Simulation summary

Formula; Symmetry; System; Functional; Typical nearest-neighbour Al–Al separation [Å]; Typical interatomic distance from aluminum to the closest copper atom [Å]; Typical nearest-neighbour Cu–Cu separation [Å]
AlCu3; Pmmn, #59; vacancies created by randomly removing Al atoms, 25% of Al sites, equivalent to 6.2 per 100 total lattice sites; DFT-PBEsol; 3.58; 2.53; 2.49